DFT results

At the DFT-HSE06 level, tetragonal InSbO4 in I41md, #109 shows a calculated least direct gap of 2.21 eV.
According to DFT-HSE06, CsHg2AlSe4 in P3121 has a calculated least direct gap of 2.38 eV.
At the r2SCAN+rVV10 level, cubic ZrRuZnSn in F-43m, #216 shows a calculated least direct gap of 0.08 eV.
According to DFT-HSE06, Al2TeSe4 in I4/m has a calculated least direct gap of 2.58 eV.